First-principles data

P-6m2 ZrTe(10-11) on I41/amd TiO2(101)
functional: r2SCAN+rVV10
remark: this method failed a lab check: work of separation
work of separation: 2.39 J m⁻²

film of MoSi2 on Si(111)
functional: r2SCAN with HSE06 band edges
remark: this method failed its lab check
electron injection barrier: 0.57 eV
hole injection barrier: 0.55 eV
measured: MoSi2 on Si: Schottky barrier for electrons 0.55 eV (n-type), Schottky barrier for holes 0.55 eV (p-type Si)

PrCd(110) (Pm-3m) on Y2O3(110) (Ia-3)
functional: r2SCAN+rVV10
remark: this method failed a lab check: work of separation
work of separation: 1.93 J m⁻²

BaF2(111) (Fm-3m) on 1L WS2
functional: r2SCAN+rVV10
remark: this method missed its lab check
out-of-plane static permittivity of the film's bulk crystal: 7.33
bulk-crystal electronic permittivity of the film material in the film's out-of-plane direction: 2.30

ZnGeP2(110) (I-42d)/AlP(110) (F-43m) heterojunction
functional: r2SCAN+rVV10 with HSE06 band edges
remark: not checked against measurements
valence-band edge of ZnGeP2 above that of AlP: 0.73 eV
conduction-band edge of ZnGeP2 above that of AlP: 0.34 eV

Pt3Si(110) (C2/m) on a La2SiO5(010) (P2_1/c) substrate
functional: r2SCAN+rVV10 with HSE06 band edges
remark: this method failed a lab check: a barrier's change between two metals on one substrate
electron injection barrier: 3.24 eV
hole injection barrier: 3.00 eV

SrCl2(111) (Fm-3m) on CdF2(111) (Fm-3m)
functional: r2SCAN+rVV10
work of separation: 0.60 J m⁻²
shortest nearest-neighbour distance across the interface: 2.41 Å
interface dipole: 0.03 eV

HfO2(210) (Pca2_1) on WC(11-20) (P-6m2)
functional: r2SCAN+rVV10
remark: an idealized interface; this method failed its lab check
inverse interfacial capacitance density in the static limit: 1.0 m²/F
EOT increase with ions allowed to relax: 0.4 Å

Te(10-10) (P3_121)/CaO2H2(0001) (P-3m1) heterojunction
functional: r2SCAN+rVV10 with HSE06 band edges
valence-band edge of Te above that of CaO2H2: 1.71 eV
conduction-band edge of Te above that of CaO2H2: -4.02 eV

film of PdSn3 on Ge(110)
functional: r²SCAN
interface energy E_int: 0.47 J m⁻²

TaSi2(0001) covered by K(110)
functional: r2SCAN+rVV10
work of separation: 0.90 J m⁻²
work of adhesion (capped at twice the metal surface energy): 0.26 J m⁻²
equilibrium wetting angle θeq: 0 deg
metal–substrate distance: 2.76 Å

F-43m AlP(110) on Fd-3m Si(110), fit 2
functional: r2SCAN+rVV10 with dielectric-dependent hybrid r2SCAN band edges
remark: this method missed its lab check
valence-band edge of AlP above that of Si: -1.23 eV
conduction-band edge of AlP above that of Si: 0.21 eV
measured: the interface of AlP with Si: valence band offset 1.35 eV (Si's edge is the higher)

TaNi2(110) (I4/mmm) on B13C2(01-12) (R-3m)
functional: r2SCAN+rVV10
work of separation: 4.64 J m⁻²
shortest nearest-neighbour distance across the interface: 1.96 Å
contact potential difference: -0.44 eV

Al0.625Ga0.375Sb/AlSb on GaSb(001)
functional: HSE06+SOC
conduction-band edge of AlSb above that of Al0.625Ga0.375Sb: -0.018 eV
valence-band edge of Al0.625Ga0.375Sb above that of AlSb: 0.173 eV
computed energy gap of Al0.625Ga0.375Sb: 1.302 eV
computed energy gap of AlSb: 1.456 eV

W0.25Mo0.75Se2/WTeS bilayer
functional: HSE06 with r2SCAN's spin-orbit shift
computed energy gap of WTeS: 1.649 eV
computed energy gap of W0.25Mo0.75Se2: 1.776 eV

W2C(101) (Pbcn) on YSF(0001) (P6_3/mmc)
functional: r2SCAN+rVV10
shortest nearest-neighbour distance across the interface: 2.02 Å
interface dipole: -0.33 eV

interface of β-Ga1.75In0.25O3 with β-In0.5Al1.5O3 on β-Ga2O3(001)
functional: a dielectric-dependent hybrid+SOC
conduction-band edge of β-In0.5Al1.5O3 above that of β-Ga1.75In0.25O3: 0.951 eV
computed energy gap of β-Ga1.75In0.25O3: 4.863 eV
computed energy gap of β-In0.5Al1.5O3: 6.107 eV

film of La5Si3 on Si(111), with interfacial S
functional: r2SCAN with HSE06 band edges
remark: this method failed its lab check
electron injection barrier: 0.41 eV
hole injection barrier: 0.71 eV

film of Ti5Si3 on Si(110), with interfacial Zr
functional: r2SCAN with HSE06 band edges
remark: this method failed its lab check
electron injection barrier: 0.26 eV
hole injection barrier: 0.86 eV

film of Mg on AlN(10-10)
functional: r2SCAN with HSE06 band edges
remark: this method failed its lab check
electron injection barrier: 2.77 eV
hole injection barrier: 2.84 eV
measured: Mg on AlN: Schottky barrier for electrons 1.64 eV (film, counter-electrode)

Ti3Ca/SiO2 interface
functional: r2SCAN with HSE06 band edges
remark: a learned potential made the glass; doubtful
hole injection barrier: 6.264 eV

film of Si0.9Al0.1O1.42N0.35 on GaN
functional: r²SCAN
remark: a learned potential made the glass
insulator density: 2.387 g/cm³
insulator's high-frequency relative permittivity ε∞: 2.466

F-43m CdS(110) on F-43m AlAs(110)
functional: r2SCAN+rVV10
work of separation: 1.68 J m⁻²
smallest atom-to-atom distance between the two slabs: 2.30 Å
interface dipole: -0.12 eV

film of LaB6 on Si(111)
functional: r2SCAN with HSE06 band edges
remark: this method failed its lab check
electron injection barrier: 0.46 eV
hole injection barrier: 0.66 eV